PbSbS2Br [C2/m, monoclinic], [100] axis strained uniaxially by +2%
functional: r2SCAN+rVV10
harmonic mean of the directional hole effective masses: 0.975 m₀
strain energy E_s: 1.372 meV per atom
σ (uniaxial, tension positive): 0.788 GPa

BaSnN2C2S2Cl2 [Pm, monoclinic], (001) biaxial strain, ε = +1.6%
functional: DFT-PBE
remark: doubtful
harmonic mean of the directional hole effective masses: 1.047 m₀